TASK on r²SCAN geometries gives W-doped MgZnO2 (Pmc2₁) with 3.12% of the Mg sites replaced by W (6.6×10²⁰ cm⁻³) (ordered alloy host, neutral dopants in a periodic supercell, lattice fixed at undoped r2SCAN values, C_s site, without spin-orbit coupling) (remark: not checked against measurements; another form is close in energy, and other methods may prefer it) a W-projected weight of the conduction-band edge of 7.7 % and an energy of the minority-spin conduction band edge relative to the majority-spin edge of -0.231 eV.